First-principles data

crystal	space group	functional	remark	energy of formation [eV per atom]
LaMg2O6Ta	No. 12	GGA-PBE	doubtful: it includes the strain energy of another functional's geometry	-2.88